Formula; Symmetry; System; Method; Remark; Result
N3Br; Cmc21; P = 4 GPa; HSE06+D3; -; conduction-band effective mass 1.23 mₑ
Ta5Mo; Cmmm; P = 12 GPa; r2SCAN-L; -; DOS near EF (about ±0.2 eV) 1.083 states/eV per atom
In4PAs2Sb; I-4; -; PET-OMAD-S (machine-learned potential); -; softest optical mode frequency at q = 0 (negative if unstable) 49.29 cm-1
TaWGe2Si2; C2/m; P = 2.5 GPa; HSE06; -; DOS near EF (about ±0.2 eV) 0.186 states/eV per atom
CuGaOS; P21/c; -; WC; doubtful: the gap is so narrow that the bands may be inverted; conduction-band effective mass 0.13 mₑ
CeCoSi; P4/nmm; uniaxial strain ∥ [001]: +1.5%, transverse dimensions constant; r2SCAN+rVV10; -; "DOS near EF (about ±0.2 eV) 0.986 states/eV per atom; spin polarisation in the vicinity of the Fermi level 80.85 %; maximum atom-resolved spin moment 0.692 μ_B"
scheelite LuVO4; -; sheared by +2.25% between the [001] and [100] axes; PET-OMat-S (machine-learned potential); -; "E_strained − E_unstrained 0.986 meV/atom; shear stress 1.207 GPa"
Ga6N2P3As; P3m1; sheared by +1.5% between the [1-100] and [0001] axes; HSE06; -; calculated band gap 0.00 eV
In2SeS; P21/m; -; HSE06+D3(BJ); -; "calculated minimum direct band gap 1.398 eV; harmonic mean of the directional hole effective masses 0.322 mₑ"
Al7N2P5; I-4m2; -; r2SCAN; -; median optical transition energy 5.680 eV
F; I4/m; P = 2 GPa; vdW-DF-cx; -; harmonic mean of the directional hole effective masses 4.787 mₑ
Ba2ZnMg; Imm2; -; r2SCAN; -; mean atomic volume 36.3 Å³ per atom
MgVI4; C2/m; spins parallel; LDA; -; magnetic moment 0.50 Bohr magnetons per atom
ZnNi5; Cmmm; -; HSE06; -; "DOS near EF (about ±0.2 eV) 0.342 states/eV per atom; spin polarisation in the vicinity of the Fermi level -43.14 %; maximum atom-resolved spin moment 0.790 μ_B"
NbNi7; Fm-3m; -; PBEsol; -; formation energy from the elements -0.09 eV atom⁻¹
FeGa2Al6; P-62m; -; HSE06; -; magnetic moment 0.06 Bohr magnetons per atom